Computed values

[rev-vdW-DF2] cinnabar (mercuric sulfide): lattice constant a = 4.199 Å, c-axis lattice parameter = 9.543 Å, volumetric mass density = 7.954 g/cm³, mean nearest-neighbour distance = 2.406 Å [measured: a = 4.149, c = 9.495 Å (cinnabar, 298 K, X-ray diffraction), density 8.1 g/cm³ (cinnabar)]